| crystal | space group | method | result |
|---|---|---|---|
| C9H12N2O3 | P-1 | r2SCAN+rVV10 | per-atom electron population of the occupied N(2p) states 3.5; occupied N 2p band center relative to the valence band maximum -4.62 eV |
| Rb2PaU2Se6 | C2/m | r2SCAN+rVV10 | per-atom electron population of the occupied Rb(4p) states 6.0; occupied Rb 4p band center relative to the valence band maximum -12.09 eV; per-atom electron population of the occupied Pa(6d) states 2.4; per-atom electron population of the occupied Pa(5f) states 1.8; occupied Pa 5f band center relative to the valence band maximum -0.96 eV; per-atom electron population of the occupied U(6d) states 2.0 |
| Cr3S4-type FeTi2S4 | C2/m | r2SCAN | per-atom electron population of the occupied Fe(3d) states 6.5; occupied Fe 3d band center relative to the Fermi level -2.99 eV; per-atom electron population of the occupied Ti(3d) states 2.8; occupied Ti 3d band center relative to the Fermi level -3.24 eV; per-atom electron population of the occupied S(3p) states 4.7; occupied S 3p band center relative to the Fermi level -4.32 eV |
| BaAgScS3 | Cmcm | r2SCAN | per-atom electron population of the occupied Ag(4d) states 9.7; occupied Ag 4d band center relative to the valence band maximum -4.02 eV; per-atom electron population of the occupied Ba(5p) states 6.0; occupied Ba 5p band center relative to the valence band maximum -12.74 eV; per-atom electron population of the occupied Sc(3d) states 1.6; per-atom electron population of the occupied S(3p) states 5.1 |
| Li2B2Se5 | C2/c | r2SCAN | per-atom electron population of the occupied B(2p) states 2.4; per-atom electron population of the occupied Se(4p) states 4.4; occupied Se 4p band center relative to the valence band maximum -2.80 eV |
| Hf2CoCuGe2 | P3m1 | r2SCAN | per-atom electron population of the occupied Ge(4s) states 1.3; occupied Ge 4s band center relative to the Fermi level -10.07 eV; per-atom electron population of the occupied Ge(4p) states 3.2; occupied Ge 4p band center relative to the Fermi level -4.06 eV |
| Ca3CoRhO6 | P-1 | r2SCAN+U | per-atom electron population of the occupied Co(3d) states 7.2; occupied Co 3d band center relative to the valence band maximum -3.62 eV; per-atom electron population of the occupied Rh(4d) states 7.0; occupied Rh 4d band center relative to the valence band maximum -3.52 eV; per-atom electron population of the occupied O(2p) states 5.2; occupied O 2p band center relative to the valence band maximum -3.13 eV |
| Ac3ScP2N6 | P-3m1 | r2SCAN | per-atom electron population of the occupied Sc(3d) states 1.4; occupied Sc 3d band center relative to the valence band maximum -3.71 eV; per-atom electron population of the occupied Ac(6d) states 1.3; occupied Ac 6d band center relative to the valence band maximum -3.23 eV; per-atom electron population of the occupied Ac(5f) states 0.4; occupied Ac 5f band center relative to the valence band maximum -2.94 eV |
| Sc8O3N5 | R-3m | r2SCAN | per-atom electron population of the occupied Sc(3d) states 1.5; occupied Sc 3d band center relative to the Fermi level -4.26 eV; per-atom electron population of the occupied O(2p) states 5.0; occupied O 2p band center relative to the Fermi level -6.68 eV; per-atom electron population of the occupied N(2p) states 4.3; occupied N 2p band center relative to the Fermi level -4.50 eV |
| AgVO(AsO4) | C2/c | r2SCAN+U | per-atom electron population of the occupied As(4p) states 1.2; occupied As 4p band center relative to the valence band maximum -6.15 eV; per-atom electron population of the occupied O(2p) states 4.9; occupied O 2p band center relative to the valence band maximum -3.87 eV |
| B2 HfCo | Pm-3m | r2SCAN | per-atom electron population of the occupied Hf(5d) states 3.2; occupied Hf 5d band center relative to the Fermi level -2.65 eV; per-atom electron population of the occupied Co(3d) states 7.8; occupied Co 3d band center relative to the Fermi level -2.54 eV |
| Mg3HfNi8 | R3m | r2SCAN | per-atom electron population of the occupied Hf(5d) states 3.4; occupied Hf 5d band center relative to the Fermi level -2.75 eV; per-atom electron population of the occupied Ni(3d) states 8.9; occupied Ni 3d band center relative to the Fermi level -1.97 eV |
| CsYCr2O8 | P-3m1 | r2SCAN | per-atom electron population of the occupied Cs(5p) states 6.0; occupied Cs 5p band center relative to the valence band maximum -5.48 eV; per-atom electron population of the occupied Y(4d) states 1.1; occupied Y 4d band center relative to the valence band maximum -2.68 eV; per-atom electron population of the occupied Cr(3d) states 3.9; occupied Cr 3d band center relative to the valence band maximum -3.47 eV |
| SrCeInCl6 | P-31c | r2SCAN+U | per-atom electron population of the occupied Ce(5d) states 1.5; per-atom electron population of the occupied Ce(4f) states 1.2; occupied Ce 4f band center relative to the valence band maximum -0.22 eV; per-atom electron population of the occupied In(5s) states 2.0; occupied In 5s band center relative to the valence band maximum -2.36 eV; per-atom electron population of the occupied In(5p) states 0.6 |
| double perovskite caesium sodium bismuth chloride | - | r2SCAN+rVV10 | per-atom electron population of the occupied Cs(5p) states 6.0; occupied Cs 5p band center relative to the valence band maximum -6.47 eV; per-atom electron population of the occupied Bi(6s) states 2.0; occupied Bi 6s band center relative to the valence band maximum -8.62 eV; per-atom electron population of the occupied Bi(6p) states 1.8; per-atom electron population of the occupied Cl(3p) states 5.6 |
| La2Mg4PtAu | Amm2 | r2SCAN | per-atom electron population of the occupied La(5d) states 2.7; occupied La 5d band center relative to the Fermi level -1.91 eV; per-atom electron population of the occupied La(4f) states 0.2; occupied La 4f band center relative to the Fermi level -1.59 eV; per-atom electron population of the occupied Pt(5d) states 9.2; occupied Pt 5d band center relative to the Fermi level -3.46 eV |
| L12 LaPd3 | Pm-3m | r2SCAN | per-atom electron population of the occupied La(5d) states 2.2; occupied La 5d band center relative to the Fermi level -2.99 eV; per-atom electron population of the occupied La(4f) states 0.3; occupied La 4f band center relative to the Fermi level -2.47 eV; per-atom electron population of the occupied Pd(4d) states 9.3; occupied Pd 4d band center relative to the Fermi level -2.71 eV |
| NiCuZn2 | Pmmn | r2SCAN | per-atom electron population of the occupied Ni(3d) states 9.1; occupied Ni 3d band center relative to the Fermi level -1.70 eV; per-atom electron population of the occupied Cu(3d) states 9.8; occupied Cu 3d band center relative to the Fermi level -3.43 eV; per-atom electron population of the occupied Zn(3d) states 10; occupied Zn 3d band center relative to the Fermi level -7.64 eV |
| Tl3HoSb2Se6 | C2/m | r2SCAN+rVV10 | per-atom electron population of the occupied Sb(5p) states 2.4; per-atom electron population of the occupied Se(4p) states 4.6; occupied Se 4p band center relative to the valence band maximum -2.52 eV |
| C4H14Cl4N2Pd | P2_1/c | r2SCAN+rVV10 | per-atom electron population of the occupied C(2p) states 3.0; occupied C 2p band center relative to the valence band maximum -5.54 eV; per-atom electron population of the occupied Cl(3p) states 5.5; occupied Cl 3p band center relative to the valence band maximum -2.61 eV |
| TaNbAu | P2_1/m | r2SCAN | per-atom electron population of the occupied Ta(5d) states 4.0; occupied Ta 5d band center relative to the Fermi level -2.10 eV; per-atom electron population of the occupied Nb(4d) states 4.3; occupied Nb 4d band center relative to the Fermi level -2.11 eV; per-atom electron population of the occupied Au(5d) states 9.5; occupied Au 5d band center relative to the Fermi level -5.41 eV |
| LaCr4Al8 | I4/mmm | r2SCAN | per-atom electron population of the occupied Al(3p) states 2.2; occupied Al 3p band center relative to the Fermi level -3.60 eV |
| BaY2Si2S8 | Cc | r2SCAN | per-atom electron population of the occupied Ba(5p) states 6.0; occupied Ba 5p band center relative to the valence band maximum -11.86 eV; per-atom electron population of the occupied Y(4d) states 1.6; per-atom electron population of the occupied Si(3p) states 2.2; per-atom electron population of the occupied S(3p) states 4.8; occupied S 3p band center relative to the valence band maximum -2.10 eV |
| LaMg6Ag4 | P-6m2 | r2SCAN | per-atom electron population of the occupied La(5d) states 2.6; occupied La 5d band center relative to the Fermi level -1.32 eV; per-atom electron population of the occupied La(4f) states 0.1; occupied La 4f band center relative to the Fermi level -1.15 eV; per-atom electron population of the occupied Ag(4d) states 9.9; occupied Ag 4d band center relative to the Fermi level -5.26 eV |